Calculated properties

Compound, Case, Method, Remark, Integrated s spin density within the atom's PAW sphere [electrons]
amorphous InGaZnO4 of low density (5.53 g/cm³), "H atom (neighbours Ga at 1.54 Å (which has 3 O); nearest O at 2.76 and 2.80 Å) at an O vacancy holding one H (charge 0; as H on metal; the missing O was bonded to 3 In and 1 Ga; nearest metals Ga at 1.9 Å, In at 2.6 Å, In at 2.6 Å, In at 3.2 Å and Ga at 3.2 Å)", LAK on r2SCAN geometries, a learned potential made the glass; this form is never the stable one in HSE06, 0.006